Relaxed structures from a DFT study of CH2 adsorbed on Si-terminated C54-TiSi2(111) precovered with 10.3 CH3 per nm²

They can include metastable forms and reference structures, such as a clean host or a free molecule. Learned potentials proposed many of the starting structures, and made any amorphous part.

A slab (C15H44Si48Ti24), relaxed in rev-vdW-DF2 with the first 30 atoms held:
131
Lattice="11.8869 0 0 -3.2621 11.4608 0 0 0 22.5" pbc="T T F"
Si 0.07 2.651 6
Si 6.014 2.651 6
Si 2.945 6.471 6
Si 8.889 6.471 6
Si -0.123 10.292 6
Si 5.82 10.292 6
Si 3.042 1.896 6.934
Si 8.986 1.896 6.934
Si -0.026 5.716 6.934
Si 5.917 5.716 6.934
Si 2.849 9.536 6.934
Si 8.792 9.536 6.934
Ti 5.072 0.384 7.256
Ti 11.016 0.384 7.256
Ti 2.004 4.204 7.256
Ti 7.947 4.204 7.256
Ti -1.065 8.024 7.256
Ti 4.879 8.024 7.256
Ti -0.968 3.448 8.19
Ti 4.975 3.448 8.19
Ti 1.907 7.269 8.19
Ti 7.85 7.269 8.19
Ti -1.162 11.089 8.19
Ti 4.782 11.089 8.19
Si 1.062 1.936 8.512
Si 7.005 1.936 8.512
Si 3.937 5.757 8.512
Si 9.88 5.757 8.512
Si 0.868 9.577 8.512
Si 6.812 9.577 8.512
Si -2.148 8.85 9.437
Si 3.986 1.244 9.452
Si 9.926 1.238 9.457
Si 0.919 5.02 9.457
Si 6.873 5.001 9.488
Si 3.792 8.848 9.453
Si 2.945 3.463 9.733
Si -0.16 7.249 9.685
Si 5.775 7.255 9.724
Si 2.706 11.087 9.69
Si 8.654 11.086 9.679
Si 8.897 3.469 9.764
Si -0.017 2.638 10.508
Si 5.936 2.616 10.525
Si -0.233 10.367 10.495
Si 5.728 10.353 10.495
Si 2.844 6.546 10.678
Si 8.812 6.54 10.719
Ti 1.739 8.834 11.038
Ti 7.73 8.859 11.024
Ti 2.042 1.194 11.137
Ti 8.009 1.19 11.171
Ti -1.065 4.891 11.198
Ti 4.849 4.873 11.246
Ti -1.181 8.058 11.845
Ti 4.915 0.426 11.86
Ti 10.926 0.406 11.868
Ti 1.933 4.271 11.884
Ti 7.96 4.283 11.961
Ti 4.73 8.052 11.952
Si 6.719 6.505 12.073
Si 0.836 6.548 12.191
Si 3.637 10.421 12.205
Si -2.225 10.391 12.274
Si 3.606 2.465 12.86
Si 9.63 2.454 12.876
Si 0.23 2.562 12.938
Si 6.064 2.719 12.959
Si 0.114 10.103 12.986
Si 5.895 10.41 13.011
H 9.128 8.204 13.315
C 1.765 5.61 13.643
Si 3.676 5.854 13.564
H 3.7 8.669 13.554
Si 9.988 5.734 13.675
C 6.473 7.414 13.747
H 1.407 4.551 13.78
H 5.704 8.216 13.788
H 5.298 0.227 13.929
H 7.407 4.728 13.894
C 2.959 11.055 13.929
H 11.302 0.092 14.022
C -2.13 7.602 14.009
H 7.373 7.96 14.045
C -2.956 10.876 14.014
C 3.455 7.729 14.107
H -1.14 8.084 14.11
H 2.388 7.883 14.305
H 6.993 0.194 14.419
C 8.321 5.092 14.425
H 6.196 6.707 14.538
H 8.615 9.971 14.548
H 2.499 1.197 14.646
H 1.466 6.046 14.601
H 2.705 10.199 14.568
H -2.188 11.388 14.603
C 3.337 1.898 14.701
C 9.405 2.046 14.763
H 8.415 1.589 14.859
C 0.431 2.621 14.879
C 6.223 2.7 14.903
C 0.166 9.869 14.928
H 7.933 5.925 15.026
H 9.29 7.729 14.997
C 5.829 10.213 14.964
H 4.2 1.336 15.069
H 10.147 1.305 15.077
H 8.605 4.303 15.12
H 4.012 7.812 15.051
H 7.155 3.145 15.245
H 1.27 3.251 15.187
H 0.697 8.936 15.178
H 0.589 1.625 15.306
H 6.16 1.691 15.326
H -0.48 3.016 15.322
H 5.404 3.285 15.319
C 4.164 5.292 15.333
C -0.897 5.606 15.331
H 4.947 9.637 15.276
H 6.72 9.691 15.335
H -0.85 9.794 15.341
H 0.675 10.697 15.438
H 3.096 2.649 15.462
H 9.466 2.867 15.488
H 3.837 4.267 15.522
H -0.229 4.764 15.488
H -0.309 6.528 15.45
H 5.784 11.184 15.466
H 5.234 5.358 15.573
H 3.62 5.941 16.038
H 10.241 5.602 16.141

A slab (C14H42Si48Ti24), relaxed in rev-vdW-DF2 with the first 30 atoms held:
128
Lattice="11.8869 0 0 -3.2621 11.4608 0 0 0 22.5" pbc="T T F"
Si 0.07 2.651 6
Si 6.014 2.651 6
Si 2.945 6.471 6
Si 8.889 6.471 6
Si -0.123 10.292 6
Si 5.82 10.292 6
Si 3.042 1.896 6.934
Si 8.986 1.896 6.934
Si -0.026 5.716 6.934
Si 5.917 5.716 6.934
Si 2.849 9.536 6.934
Si 8.792 9.536 6.934
Ti 5.072 0.384 7.256
Ti 11.016 0.384 7.256
Ti 2.004 4.204 7.256
Ti 7.947 4.204 7.256
Ti -1.065 8.024 7.256
Ti 4.879 8.024 7.256
Ti -0.968 3.448 8.19
Ti 4.975 3.448 8.19
Ti 1.907 7.269 8.19
Ti 7.85 7.269 8.19
Ti -1.162 11.089 8.19
Ti 4.782 11.089 8.19
Si 1.062 1.936 8.512
Si 7.005 1.936 8.512
Si 3.937 5.757 8.512
Si 9.88 5.757 8.512
Si 0.868 9.577 8.512
Si 6.812 9.577 8.512
Si 9.932 1.236 9.437
Si 0.945 5.031 9.449
Si 3.799 8.838 9.44
Si 3.992 1.227 9.458
Si 6.872 5.042 9.457
Si -2.129 8.816 9.468
Si 2.961 3.454 9.734
Si 8.845 3.478 9.65
Si -0.152 7.235 9.727
Si 5.81 7.263 9.724
Si 2.725 11.103 9.699
Si 8.647 11.084 9.727
Si 0.022 2.667 10.535
Si 5.884 2.662 10.499
Si -0.213 10.377 10.51
Si 2.854 6.518 10.614
Si 5.717 10.408 10.616
Si 8.782 6.506 10.955
Ti 7.725 8.832 11.031
Ti 7.927 1.233 11.092
Ti 1.77 8.854 11.057
Ti 2.053 1.19 11.176
Ti 4.897 4.937 11.237
Ti -0.981 4.957 11.213
Ti 1.913 4.234 11.837
Ti 7.8 4.228 11.8
Ti 4.994 0.448 11.877
Ti -1.104 8.039 11.926
Ti 4.652 7.965 11.853
Ti 10.895 0.371 11.966
Si 9.88 2.721 12.03
Si 0.931 6.506 12.14
Si 3.746 10.364 12.242
Si -2.243 10.326 12.283
Si 6.697 6.52 12.492
Si 3.624 2.486 12.892
Si 0.257 2.674 13.049
Si 6.041 2.785 12.972
Si 6.202 9.57 13.031
Si 0.165 10.171 12.983
H 8.057 1.095 13.123
C 9.132 1.394 13.266
Si 3.37 5.824 13.405
H 9.623 0.401 13.523
H 2.288 8.231 13.646
Si -1.257 5.925 13.84
H 4.072 8.374 13.787
C 3.191 7.684 13.944
H 8.91 7.878 13.903
H 5.572 0.216 14.002
H -1.31 8.507 14.035
C -2.841 10.938 14.039
C 3.186 10.977 14.008
H 11.392 0.098 14.129
H 8.415 4.651 14.06
H 9.119 1.952 14.212
C -1.974 7.647 14.27
C 6.758 6.52 14.436
H 1.211 0.072 14.506
H 7.241 0.055 14.543
H 8.849 10.045 14.648
H 2.869 10.121 14.614
C 9.34 4.778 14.651
H 2.71 1.254 14.81
C 3.243 2.215 14.772
H 9.78 3.789 14.809
H 6.577 5.5 14.792
H 5.933 7.144 14.798
C 6.494 2.717 14.874
H 7.677 6.883 14.904
C 0.255 10.077 14.935
C -0.021 2.496 14.973
H 7.58 2.755 15.022
H 0.918 5.188 14.975
H 3.182 7.611 15.045
C 6.195 9.736 14.965
C 0.144 5.943 15.146
H 10.895 2.033 15.209
H 2.594 2.983 15.203
H 4.344 4.296 15.235
C 3.836 5.258 15.185
H 0.641 6.925 15.162
H 0.827 9.182 15.225
H 6.284 10.774 15.318
H 6.114 1.819 15.379
H 0.755 1.862 15.411
H 4.132 2.12 15.407
H 6.079 3.598 15.383
H -1.982 7.653 15.374
H 7.033 9.165 15.392
H 5.263 9.319 15.377
H -0.741 9.993 15.391
H 0.75 10.957 15.364
H 0.025 3.47 15.471
H 9.027 5.176 15.633
H 4.46 6.012 15.683
H 2.902 5.176 15.766
H -0.305 5.778 16.143
